DFT results

- Mn3Al10 in P63/mmc, Zn substituting for Mn, 1 in 6: r²SCAN (remark: doubtful) substitutional energy 1.2 eV
- trigonal ZnHg₂Te₃ in P3m1, Li replacing Hg (LiHg) (site 1 of 2), site fraction 1/8: r²SCAN substitutional energy -1.1 eV
- Chevrel-phase Mo₃Te₄, Ti replacing Mo (TiMo), site fraction 1/12: vdW-DF2 (remark: doubtful: it includes the strain energy of another functional's geometry) substitutional energy -0.7 eV
- rhombohedral AlCu₃Ag₃ in R3m, In replacing Ag (InAg) (site 3 of 3), site fraction 1/12: HSE06 substitutional energy -0.3 eV
- Cs3GaP2 in P21/c, Hg substituting for Ga (site 1 of 2), 1 in 8: SevenNet-l3i5 (machine-learned potential) substitutional energy 1.0 eV
- orthorhombic AlMnF₅ in Cmcm, Si replacing Al (SiAl), site fraction 1/6: optPBE-vdW (remark: doubtful: it includes the strain energy of another functional's geometry) substitutional energy 4.5 eV
- hexagonal SnCu₃ in P6₃/mmc, Ni replacing Sn (NiSn), site fraction 1/6: PBEsol (remark: doubtful) substitutional energy 0.6 eV
- rhombohedral Al₃VZr₂ in R-3m, Ge replacing Al (Ge(Al)), site fraction 1/12: MACE-MPA-0 (machine-learned potential) substitutional energy -0.3 eV
- tetragonal Au₂RhSc in I-4m2, Pd replacing Au (PdAu) (site 2 of 2), site fraction 1/16: r²SCAN substitutional energy 0.0 eV
- monoclinic WBaO₄ in P2₁/m, Se replacing O (SeO) (site 2 of 3), site fraction 1/16: HSE06 (remark: doubtful: it includes the strain energy of another functional's geometry) substitutional energy 3.1 eV
- tetragonal ZnPd₉Zr₂ in P4/mmm, Sc replacing Zr (ScZr), site fraction 1/4: PBEsol substitutional energy 0.1 eV
- tetragonal Mo₅NbTa₂ in I4/mmm, Ti replacing Nb (TiNb), site fraction 1/4: SevenNet-0 (machine-learned potential) substitutional energy -0.4 eV
- trigonal NbTaCN in P3m1, Pb replacing Ta (PbTa) (next to 6 C), site fraction 1/12: PBEsol substitutional energy 8.5 eV
- rhombohedral V₂Nb₂C₃ in R3m, W replacing Nb (W(Nb)) (6-fold site), site fraction 1/8: HSE06 substitutional energy 1.3 eV
- rhombohedral Zr₃O in R-3c, Ga replacing Zr (GaZr), site fraction 1/24: r²SCAN substitutional energy 0.7 eV
- orthorhombic MgLi₂Cl₄ in Cmmm, Ca replacing Mg (CaMg), site fraction 1/4: BEEF-vdW (remark: doubtful: it includes the strain energy of another functional's geometry) substitutional energy -1.3 eV
- orthorhombic Ni₄Pd₃Ge₄ in Imm2, Sb replacing Ge (SbGe) (9-fold site), site fraction 1/12: r²SCAN substitutional energy 0.6 eV
- cubic SnTi₃ in Pm-3m, Ge replacing Sn (GeSn), site fraction 1/8: r²SCAN substitutional energy -0.4 eV
- tetragonal ordered PdIn₀.₅Ga₀.₅ in P4/mmm, Cd replacing In (CdIn), site fraction 1/8: PBEsol substitutional energy 0.0 eV
- tetragonal ordered Hf₀.₅Zr₀.₅NbSi in I4mm, Bi replacing Si (BiSi) (next to 4 Hf, 4 Nb and 1 Zr), site fraction 1/10: r2SCAN+SOC substitutional energy 2.0 eV
- Cu2ZnGeTe4 in I-4, Pt substituting for Zn, 1 in 4: MACE-MPA-0 (machine-learned potential) substitutional energy 0.7 eV
- tetragonal AlPt₃ in P4/mbm, Rh replacing Pt (RhPt) (site 3 of 3), site fraction 1/24: r2SCAN+SOC (remark: doubtful: it includes the strain energy of another functional's geometry) substitutional energy 0.2 eV
- nine-layer rhombohedral RuBaO₃, Zn replacing Ru (ZnRu) (site 2 of 2), site fraction 1/6: PET-OMAD-S (machine-learned potential) substitutional energy -0.2 eV
- orthorhombic In₂CuPd₅ in Pbam, Ag replacing Cu (AgCu), site fraction 1/4: SG4 (remark: doubtful: it includes the strain energy of another functional's geometry) substitutional energy 0.1 eV